First-principles data

unsupported 6-cation-layer (001) slab cleaved from ferroelectric o-ZrO2 (Pca21), polar axis c, 1×2 cell, with 2 × (OH⁻ added on the positive face and H⁺ added on the negative face), doped with 2 Ga for Zr and 1 O vacancy per 53 Å² cell, dopants in the outermost cation layer at the polarization's negative face by r2SCAN on r2SCAN+rVV10 geometries (remark: not checked against measurements) -> solution energy (taking up β-Ga2O3 and giving off monoclinic ZrO2) 0.024 eV per Ga
a free-standing (0001) film of 7 cation layers cut from wurtzite (P63mc) ZnO, 2×2 cell, with 2 × (OH⁻ added on the positive face and H⁺ added on the negative face), doped with 1 Ga for Zn and 1 N for O per 36 Å² cell, dopants in the outermost cation layer at the polarization's positive face by LDA on r2SCAN+rVV10 geometries (remark: not checked against measurements) -> solution energy (taking up β-Ga2O3 and NH3 and giving off wurtzite ZnO and H2O) 1.075 eV per Ga